Calculated properties

compound  symmetry  system  theory  remark  result  experimental value
lanthanum aluminate  Imma  zirconium incorporated on the lanthanum sublattice, 1 out of 8  PBEsol  -  lattice constant a 5.337 Å; lattice constant b 7.543 Å; lattice constant c 5.342 Å; mean distance from the doped site to its 12 nearest neighbours 2.614 Å; change in volume per atom -0.361 %  -
Ag1 Al2 Li1 Pd4  R-3m  cadmium incorporated on the aluminum sublattice, 12.5% Cd doping  PBEsol  -  lattice constant a 4.304 Å; lattice constant c 21.30 Å; mean distance from the doped site to its 14 nearest neighbours 2.862 Å; change in volume per atom 1.300 %  -
Ga6AlAs6Sb  P1  -  PBEsol  -  lattice constant a 4.071 Å; lattice constant b 7.041 Å; lattice constant c 12.20 Å  -
Hf1 Si8 Ti3  C222  -  PBEsol  -  lattice constant a 8.289 Å; lattice constant b 8.617 Å; lattice constant c 4.829 Å  -
antifluorite Rh2As  -  antimony incorporated on the arsenic sublattice, 1 out of 8  r2SCAN  -  lattice constant a 5.735 Å; mean distance from the doped site to its 8 nearest neighbours 2.565 Å; change in volume per atom 2.085 %  -
C1 Mo1 Ti1  P3m1  -  PBE  -  lattice constant a 3.014 Å; lattice constant c 4.820 Å; density 6.824 g/cm³; mean distance to the nearest neighbour 2.119 Å; shortest distance between two atoms 2.116 Å  -
AsF5  I4/m  -  PBE+D3(BJ)  doubtful  lattice constant a 6.670 Å  -
grattarolaite (Fe3PO7)  R3m  F substituting for O (1-fold site), 1 in 21  PBEsol  not the ground state  lattice constant a 8.066 Å; lattice constant c 6.974 Å; mean distance from the doped site to its nearest neighbour 1.634 Å; change in volume per atom 1.225 %  -
palladium ditelluride  Pa-3  -  r2SCAN  -  lattice constant a 6.669 Å; density 8.099 g/cm³; mean distance to the nearest neighbour 2.761 Å; mean distance from Te to its 4 nearest neighbours 2.803 Å  PdTe2 (CdI2 type, P-3m1): density 8.29 g/cm³ (polycrystal)
C1 Si6 Sn1  P-42m  -  LDA  -  lattice constant a 5.298 Å; lattice constant c 5.169 Å  -
Ge1 Si6 Sn1  P-42m  gallium incorporated on the tin sublattice, 1 out of 4  PBEsol  -  lattice constant a 5.565 Å; lattice constant c 5.577 Å; change in volume per atom -1.480 %  -
gallium antimonide  Cmc21  tin incorporated on the antimony sublattice, -1% equibiaxial strain parallel to (10-10), Sn doping level 6.25%  PBEsol  -  lattice constant a 4.264 Å; lattice constant b 7.499 Å; lattice constant c 7.026 Å; mean distance from the doped site to its 4 nearest neighbours 2.594 Å; change in volume per atom -0.168 %  -
Hf1 N2 Ti1  P4/mmm  vanadium incorporated on the hafnium sublattice, 1 out of 8  r2SCAN  -  lattice constant a 3.097 Å; lattice constant c 4.366 Å; mean distance from the doped site to its 6 nearest neighbours 2.173 Å; change in volume per atom -1.592 %  -
fluorite-type cobalt disilicide  -  germanium incorporated on the silicon sublattice, 12.5% Ge doping  PBEsol  -  lattice constant a 5.341 Å; mean distance from the doped site to its 4 nearest neighbours 2.343 Å; change in volume per atom 1.779 %  -
TaTi2Se6  C2/m  -  r2SCAN+rVV10  -  lattice constant a 18.34 Å; lattice constant b 3.527 Å; lattice constant c 6.156 Å; density 6.259 g/cm³; mean distance to the nearest neighbour 2.554 Å; β of the conventional cell 90.08 °  -
Al4 S1 Se2 Te1  P3m1  phosphorus incorporated on the selenium sublattice (site 2 of 2), 1 out of 8  PBE+D3(BJ)  -  lattice constant a 3.786 Å; lattice constant c 15.86 Å; mean distance from the doped site to its 3 nearest neighbours 2.328 Å; change in volume per atom -1.911 %  -